DFT results

Crystal	Symmetry	Case	Functional	ΔH_f [eV/atom]
Sc31NbAg32	Im-3m	no spin	r2SCAN	-0.2